DFT results

At the PET-OMat-S (machine-learned potential) level, substitutional Y on the Zr site (Y_Zr) in RuZrI6 in P31m (1/6 substitution) (remark: doubtful: it includes the strain energy of another functional's geometry) shows a substitutional energy of -1.07 eV.